{"compound": "BeGa2Te4", "space_group": "I-4", "method": "r2SCAN+rVV10", "lowest optical vibration at Γ [cm⁻¹]": 68, "highest vibration at Γ, with the longitudinal shift [cm⁻¹]": 462}
{"compound": "Cs2CaF4", "space_group": "I4/mmm", "method": "r2SCAN+rVV10", "lowest optical vibration at Γ [cm⁻¹]": 56, "highest vibration at Γ, with the longitudinal shift [cm⁻¹]": 463}
{"compound": "NaAsF6", "space_group": "R-3", "method": "r2SCAN+rVV10", "lowest optical vibration at Γ [cm⁻¹]": 102, "highest vibration at Γ, with the longitudinal shift [cm⁻¹]": 751}
{"compound": "CsCuZrSe3", "space_group": "Cmcm", "method": "r2SCAN+rVV10", "lowest optical vibration at Γ [cm⁻¹]": 32, "highest vibration at Γ, with the longitudinal shift [cm⁻¹]": 248}